Computed values

Calculations on a sheet of rhombohedral CaMgP₂Se₆ [R3, #146] (1L) with HSE06+D3 yield a mean distance to the nearest neighbour of 2.322 Å, a height between the outermost atoms of 3.512 Å and a lattice constant a of 6.585 Å.